Calculated properties

| formula | symmetry | theory | remark | energy relative to the composition-weighted average of GaAlSe$_{3}$ and GaAlTe$_{3}$ in their Cmc21 forms [meV/atom] |
|---|---|---|---|---|
| orthorhombic GaAlTe$_{2}$Se | Cmc2$_{1}$ | r2SCAN+D4 | doubtful: it includes the strain energy of another functional's geometry | 11.35 |